At the RPBE level, grain boundary diffusion of Co along the Σ5 (310)[001] symmetric tilt grain boundary in fcc Ir (remark: the same calculation in r2SCAN missed its lab check) shows a Q = E_f + E_m along [001] (E_f = 0 if no defect must form) of 1.85 eV, a Q = E_f + E_m along [1-30] (E_f = 0 if no defect must form) of 2.16 eV, an activation energy difference relative to bulk diffusion, along the easiest direction of -1.96 eV and a segregation-corrected activation energy difference, Q_gb + E_seg − Q_bulk (easiest direction) of -2.09 eV.

At the r2SCAN+rVV10 level, C diffusion along the coincidence interface of Cu(111) with two sheets of graphene (12 surface cells on 13 of graphene, rotated 16.1°, with graphene strained by -1.5% and -1.5%) (remark: the same calculation in r2SCAN missed its lab check; an idealized interface) shows a Q = E_f + E_m along [-101] (E_f = 0 if no defect must form) of 0.36 eV, a Q = E_f + E_m along [1-21] (E_f = 0 if no defect must form) of 0.36 eV, an activation energy difference relative to bulk diffusion, along the easiest direction of -0.82 eV and a segregation-corrected activation energy difference, Q_gb + E_seg − Q_bulk (easiest direction) of -1.07 eV.